Computed values

An S atom (bonded to H and C, and to Zr of the surface; donating an H bond to O) of intact adsorbed MeSH on hydroxylated monoclinic ZrO2(-111) surface (4.5 bridging OH/nm²) (coverage 0.75 per nm²) was studied in PBEsol ΔSCF on r2SCAN+rVV10 geometries (remark: not checked against measurements; at best metastable, as a reacted form is lower), where its core-level S 2p3/2 binding-energy shift (relative to S bonded to H and C in gaseous MeSH) equals -1.01 eV.
the lanthanum adatom on the Si termination of ThSi2-type LaSi2(101) (top atoms shifted to the lowest form found in the cut's own cell) was studied in PBEsol + transition-state theory with r2SCAN vibrations (remark: the same calculation in r2SCAN missed its lab check on pure metals' adatoms; its lowest form is La on Si's site plus Si adatom; a lower path may exist; this form of the face wouldn't be stable in equilibrium), where its log10[Dd (cm²/s)] along [010] at T = 300 °C equals -10.5, its log10 of the mass-transfer surface diffusivity δs·Ds in cm^3/s along [010] at 100 °C, stoichiometric composition equals -42.6, its log10 of the mass-transfer surface diffusivity δs·Ds in cm^3/s along [010] at 300 °C, stoichiometric composition equals -31.0 and its log10 of the mass-transfer surface diffusivity δs·Ds in cm^3/s along [010] at 400 °C, stoichiometric composition equals -27.7.
Within r²SCAN, the recoil ejection of HfS4 from the surface of reconstructed clean m-HfO2(001) surface, subsequently with S substituted for O at 8.5 nm⁻² (kick along the outward normal to the group HfS4 as a whole with ligands that it shared with its neighbours, which has 2 Hf-O and 7 S-Hf bonds to the surface and whose Hf lies 1.38 Å below the highest atom, 1.06 nm² cell at 0 K) is found to have a mean length of its Hf-O bonds to the surface before the kick of 2.17 angstrom, a mean length of its S-Hf bonds to the surface before the kick of 2.58 angstrom, a mean Hf–S bond distance within the group prior to the kick of 2.50 angstrom, a pre-recoil total Bader charge of the fragment of -2.04 e, a Bader charge on the kicked Hf atom before the kick of 2.27 e and a mean Bader charge on the bonded Hf neighbors before the kick of 2.44 e.
the reaction Si2H6* → SiH3SiH2* + H* on Ru(10-15) precovered with 5.9 Si per nm² (1.35 nm² cell) was studied in harmonic transition-state theory on optB88-vdW//rev-vdW-DF2 (remark: the same calculation in rev-vdW-DF2 missed its lab check on clean surfaces' barriers), where its log10 of the reaction probability per gas-surface collision at 300 °C equals 0.0.
Within scalar-relativistic PBE0, an isolated pair of neutral Os and Ir atoms (lowest electronic state found, head-on collision, by centre-of-mass energy) (remark: not checked against measurements) is found to have a turning-point distance for a collision energy of 300 eV of 0.999 angstrom, a turning-point distance for a collision energy of 1000 eV of 0.771 angstrom and a turning-point distance for a collision energy of 3000 eV of 0.585 angstrom.
Within transition-state theory on r2SCAN+rVV10, the etch step (*Ge)SiH2F + HF(g) → *GeH + SiH2F2(g) (HF breaking the last Si-Ge back bond) on H-terminated Ge(111) (one H per surface Ge atom) (1.25 nm² cell) (remark: this method missed its lab check on barriers) is found to have a base-10 logarithm of the reaction rate in s⁻¹ per unoccupied site, starting from the gaseous reactant at 1 Torr and 25 °C of -13.5, a base-10 logarithm of the reaction rate in s⁻¹ per unoccupied site, starting from the gaseous reactant at 1 Torr and 250 °C of -6.7, a base-10 logarithm of the reaction rate in s⁻¹ per unoccupied site, starting from the gaseous reactant at 1 Torr and 600 °C of -3.0, a log₁₀[k(25 °C)/s⁻¹] for reaction from the adsorbed complex of -8.8, a log₁₀[k(250 °C)/s⁻¹] for reaction from the adsorbed complex of -0.1 and a log₁₀[k(600 °C)/s⁻¹] for reaction from the adsorbed complex of 4.6.
Within r2SCAN-D4//ωB97X-D3(BJ), the gas-phase silylation Mo(CH2CHCH2)4 + SiH4 → Mo(CH2CHCH2)3(SiH3) + CH3CHCH2 (remark: not checked against measurements; part of the path wasn't followed, so the barrier may be higher) is found to have an activation enthalpy at 298 K relative to the separated reactants on the singlet surface of 99.3 kJ mol⁻¹.
gaseous GeMe2(NH2)2 (name: diaminodimethylgermane) was studied in G0W0@ωB97X-D3(BJ)//ωB97X-D3(BJ), where its ionization energy of occupied level 1, counted from the highest, degenerate levels grouped equals 9.1 eV, its ionization energy of occupied level 2, counted from the highest, degenerate levels grouped equals 10.5 eV, its ionization energy of occupied level 3, counted from the highest, degenerate levels grouped equals 10.9 eV, its ionization energy of occupied level 4, counted from the highest, degenerate levels grouped equals 11.5 eV, its ionization energy of occupied level 5, counted from the highest, degenerate levels grouped equals 13.1 eV and its ionization energy of occupied level 6, counted from the highest, degenerate levels grouped equals 14.0 eV.
Al migration by the vacancy mechanism in RuSi [Pm-3m] (on Ru's site, paired with a vacancy of Ru, rich limits set by the pure elements or spontaneous vacancies, ignoring other compounds) was studied in optB86b-vdW on r2SCAN geometries (remark: the same calculation in r2SCAN missed its lab check; may not be converged with the cell's size; an upper bound; diffusion in real samples may be far faster), where its Ea for diffusion, equilibrium cv, Ru-rich equals 4.69 eV and its Ea for diffusion, equilibrium cv, Si-rich equals 4.09 eV.
Within rev-vdW-DF2, a single Pt adatom on bare rutile TiO2(110) (unreacted with the surface) (remark: the same calculation in r2SCAN+rVV10 missed its lab check; the program warned about an electronic state; depends on the slab's thickness) is found to have an atomic binding energy to the surface, referenced to the atom in vacuum (positive if bound) of 2.53 eV.
Within BEEF-vdW on rev-vdW-DF2 geometries, an ordered monolayer of the carboxylic acid C12H25NO2 (R-COOH → RCOO* + ½ H2, R = 11-aminoundecyl) on clean tungsten (110) surface (3.54 molecules per nm², 1 per cell) (remark: not checked against measurements; a carboxylate has bent over, and binds through its carbon too) is found to have a ΔE_rxn per molecule (vs uncoated surface + gas, negative if favourable) of -2.47 eV.
Interstitial Zr in hexagonal La2O3 [P-3m1] (in the lowest form on its migration path) was studied in HSE06 (remark: a rival form or path lies close; the supercell may bias an open shell's anisotropy; not checked against measurements), where its principal value of the isotropic elastic dipole tensor, P, for q = +2 and EF = E_VBM (positive = expansive) equals 9.8 eV.
Within HISS, the H-decorated V_O near the interface between amorphous HfO2 and monolayer WS2 (1.1 Å into the amorphous HfO2 from interface 1) (remark: one site in one model; a metastable level in HSE06; the passivant doesn't stay bonded at the defect; the same calculation in HSE06 missed its lab check) is found to have a trap level Et(+2/+1) measured from EV of the WS2 monolayer of 0.13 eV.
Within transition-state theory on rev-vdW-DF2//r2SCAN+rVV10, the reaction O-H* + Ni(dmap)2 → O-Ni(dmap)* + Hdmap (first ligand exchange; dmap = 1-dimethylamino-2-propoxo) on OH-terminated α-cristobalite SiO2(101), 4.9 single SiOH/nm² (1.63 nm² cell) (remark: r2SCAN+rVV10 missed its lab check on barriers; a lower path may exist; a spin crossing wasn't calculated; the products lie above the transition state) is found to have a lg(k/s⁻¹), adsorbed state → TS, at 100 °C of 0.5, a lg(k/s⁻¹), adsorbed state → TS, at 200 °C of 3.2, a lg(k/s⁻¹), adsorbed state → TS, at 300 °C of 4.9 and a lg(k/s⁻¹), adsorbed state → TS, at 400 °C of 6.1.
Within HISS, an O vacancy with added 2 H near the interface of amorphous Al2O3 on SnO(001) (1.1 Å into the amorphous Al2O3 from interface 1) (remark: one site in one model; not checked against measurements) is found to have an E_bind(2 H) referenced to free atoms, positive for binding, q = 0 for both initial and final states of 5.61 eV, a dissociation energy into 2 free H atoms, Fermi level at the VBM of SnO of 5.61 eV, an energy to remove 2 H atoms to the free-atom limit, Fermi level at the SnO midgap of 5.61 eV and an energy gained on binding 2 isolated hydrogen atoms, Fermi level at the CBM of SnO of 5.61 eV.
An O atom (neighbours Ga at 1.79 Å (which has 4 O), Zn at 1.92 Å (4 O), Zn at 1.97 Å (4 O); 2.52 Å from the defect) at an O vacancy holding one H (charge -1; as H on metal; the missing O was bonded to 2 Ga and 1 Zn; nearest metals Ga at 1.2 Å, Ga at 1.8 Å, Zn at 2.1 Å, Ga at 3.4 Å and Ga at 3.7 Å) in a-GaZnO (Ga:Zn = 1:1) was studied in r²SCAN (remark: not checked against measurements; a learned potential made the glass; metals trap two of the electrons; without the cell's charged background, about 0.2 eV higher per unit of positive charge; with the core hole its sign may differ), where its initial-state O 1s core-level binding energy shift relative to the O average in the defect-free film equals -0.28 eV and its O 1s binding energy shift without final-state effects, relative to the same atom in the absence of the defect equals -0.83 eV.
a free-standing (101) slab of tetragonal (P42/nmc) ZrO2 with 6 cation layers (indexed on a 3.6 × 3.6 × 5.2 Å cell, with 2 H2O taken up on each face, doped with 1 Si for Zr per 45 Å² cell, dopants in the second cation layer) was studied in r2SCAN on r2SCAN+rVV10 geometries (remark: the same calculation in r2SCAN+rVV10 missed its lab check), where its segregation energy E_seg with respect to the middle of the film (negative values favor segregation) equals -0.421 eV per Si.
Within ωB97X-D3(BJ), the gas-phase protolysis Rh(MeCp)(chd) + PH3 → Rh(PH2)(chd) + MeCpH (MeCpH: 1-methylcyclopentadiene, chd: 1,3-cyclohexadiene) is found to have an entropy of activation at 298 K with respect to the free reactants (singlet channel, 1 bar standard state) of -151.4 J/(mol K) and a ZPE(TS) − ΣZPE(isolated reactants) for the singlet path of -3.2 kJ mol⁻¹.
Within r²SCAN, H diffusion along the coincidence interface of Cu(111) with N-terminated wurtzite AlN(000-1) (matched at 13:9 surface cells, rotated by 13.9°, AlN strained by -2.2% and -2.2%) (remark: this method missed its lab check; an idealized interface; some host atoms leave their sites in the lowest form; the cell's two interfaces act on each other across the thin layer) is found to have an energy barrier for interstitial hydrogen migration parallel to [-101] of 0.93 eV and an energy barrier for interstitial hydrogen migration parallel to [1-21] of 0.93 eV.
An O atom (bonded to 2 In and 1 Ga; 2.85 Å from the defect) at an O vacancy (charge 0; the missing O was bonded to 1 In, 2 Ga and 1 Zn; nearest metals Ga at 1.6 Å, Ga at 1.6 Å, In at 2.2 Å, Zn at 2.4 Å and In at 3.7 Å) in a-In–Ga–Zn–O with cation ratio In:Ga:Zn = 2:1:1 was studied in HSE06 on r2SCAN geometries (remark: such values missed their lab check; a learned potential made the glass), where its electric quadrupole coupling constant C_Q of the O-17 nucleus equals 4.69 MHz.
A pair made of Al substituting for Sn and Sb substituting for Sn in tetragonal rutile tin(IV) oxide (charge +1, spin 1/2, about C1 symmetry, nucleus: Sn with 6 O at 2.03 to 2.22 Å, 2.22 Å from the atom with the most spin, the higher in isotropic coupling's size of 2 such) was studied in HSE06 (remark: the isotropic part lacks core polarization), where its isotropic ¹¹⁹Sn hyperfine coupling constant A_iso equals 108 MHz and its anisotropic part (A∥ − a)/2 of the ¹¹⁹Sn hyperfine interaction equals 6.32 MHz.
Within HSE06, a pair made of Cl substituting for O and N substituting for O in red copper oxide [#224] (in its lowest form at each charge) (remark: the supercell may bias an open shell's anisotropy; not checked against measurements) is found to have a thermodynamic transition level ε(+1/0) relative to the valence band maximum at a hydrostatic volumetric strain of -1.5% of 0.130 eV, a thermodynamic transition level ε(+1/0) relative to the valence band maximum at a hydrostatic volumetric strain of +1.5% of 0.135 eV, a (+1/0) transition level above the valence band maximum under -2% biaxial (001) in-plane strain, for the lowest-energy orientation of 0.106 eV, a (+1/0) transition level above the valence band maximum under +2% biaxial (001) in-plane strain, for the lowest-energy orientation of 0.004 eV, a (+1/0) charge transition level above the VBM at -1% strain under uniaxial stress along [110], most favorable defect orientation of 0.115 eV and a (+1/0) charge transition level above the VBM at +1% strain under uniaxial stress along [110], most favorable defect orientation of 0.115 eV.
Within r2SCAN on PBEsol geometries, randomly distributed B_Al substitutional defects in nickel monoaluminide [#221] (11.8 per 100 lattice sites, or 24% of the Al sites) (remark: the lattice partly rebuilt itself on relaxing; not fully relaxed) is found to have an approximate relative contribution of nickel to the PDOS at EF of 89 %, an approximate relative contribution of aluminum to the PDOS at EF of 7 % and an approximate relative contribution of boron to the PDOS at EF of 4 %.
the gas-phase conversion of Mo(N(CH3)2)4 to Mo(N(CH3)2)3(SiHCl2) by SiH2Cl2 with elimination of HN(CH3)2 was studied in transition-state theory with Eckart tunneling on PW6B95-D3(BJ)//ωB97X-D3(BJ) (remark: not checked against measurements; part of the path wasn't followed, so the barrier may be higher), where its log₁₀ of the rate coefficient in cm³ molecule⁻¹ s⁻¹ at 100 °C in the high-pressure limit equals -27.4, its log₁₀ of the rate coefficient in cm³ molecule⁻¹ s⁻¹ at 200 °C in the high-pressure limit equals -24.8, its log₁₀ of the rate coefficient in cm³ molecule⁻¹ s⁻¹ at 300 °C in the high-pressure limit equals -23.0 and its log₁₀ of the rate coefficient in cm³ molecule⁻¹ s⁻¹ at 400 °C in the high-pressure limit equals -21.8.
The Cl interstitial in tantalum diboride [#191] (most stable site, Cl next to 1 B) was studied in r²SCAN (remark: the real crystal is probably full of vacancies, unlike this ideal one), where its energy quantum of the softest of the three localised chlorine vibrations with the host held fixed equals 56 meV, its energy quantum of the second-highest of the three localised chlorine vibrations with the host held fixed equals 56 meV and its energy of the highest of the three local vibrational modes of Cl in a frozen host lattice equals 63 meV.
Within r2SCAN+rVV10, the band of the umbrella of GeH3 bonded to Si (2 modes per cell) at the reacting site after the step Ge2H6(g) → GeH3* + GeH3* (at two top atoms that face each other across a trough (bare Si and bare Si)) on otherwise H-terminated Si(110) (1.3 nm² cell) (remark: the product may have lower forms) is found to have a harmonic wavenumber of the lowest mode in the band of 764 cm⁻¹, an ω_harm (highest mode of the band) of 791 cm⁻¹, a harmonic vibrational frequency for an electric field normal to the surface of 791 cm⁻¹ and a harmonic wavenumber for an electric field parallel to the surface of 764 cm⁻¹.
Within r²SCAN, Cu on Zn's site in ZnTe [F-43m] (net spin 1 μB at charge 0 and 0 μB at charge -1) (remark: depends on the cell's size; this method missed its lab check) is found to have a (0/-) CTL above the VBM of 0.20 eV and a (0/-) CTL below the CBM of 1.60 eV. Experiment gives ZnTe (F-43m) a defect level above the valence band of 148 meV (for Cu, acceptor) and a defect level above the valence band of 0.15 eV (for Cu, acceptor, Cu on Zn site).
Within HSE06 on r2SCAN geometries, a Zn atom (bonded to 4 O; 2.26 Å from the defect) at an O vacancy (charge +2; the missing O was bonded to 1 Ga and 3 Zn; nearest metals Ga at 1.8 Å, Zn at 2.2 Å, Zn at 2.3 Å, Zn at 2.3 Å and Zn at 3.1 Å) in amorphous Ga-Zn oxide (Ga:Zn = 1:2) (remark: such values missed their lab check; a learned potential made the glass) is found to have a ⁶⁷Zn quadrupole coupling constant (C_Q) of 45.3 MHz.
Within rev-vdW-DF2, CH3OH adsorbed on the (111) face of rhodium after preadsorption of 1.9 C5H4CH3 groups per nm² (1.57 nm² cell) is found to have a q_Bader(ads) of -0.08 e, a Δφ on adsorption of 0.16 eV and a highest harmonic vibrational frequency of the adsorbate of 3257 cm⁻¹.
Within PBEsol on r2SCAN geometries, Au substituting for C in titanium carbosilicide [#194] (remark: not checked against measurements) is found to have a solution energy of Au relative to bulk Au and diamond of 5.60 eV.
the reaction TiCp2* + H* → Ti(Cp)* + CpH* on Si-terminated TiSi(210) (axes b < c < a) was studied in harmonic transition-state theory on rev-vdW-DF2 (remark: this method missed its lab check on barriers; the path may rise further; only an estimate, as no saddle converged), where its log10 of the reverse reaction rate per site in s⁻¹ at unit coverages and 300 °C equals 3.8.
Sn-alloyed polar Pca2₁ Hf0.5Zr0.5O2 with Sn on 6.25% of cation sites (clamped to the polar phase's (111) plane at +2% biaxial strain, in its own lowest orientation, one quasi-random Hf15Zr15Sn2O64 cell) was studied in GGA-PBEsol (remark: not checked against measurements), where its min(apc, bpc, cpc) equals 5.070 angstrom, its intermediate pseudo-cubic cell parameter equals 5.088 angstrom and its largest pseudocubic lattice parameter equals 5.307 angstrom.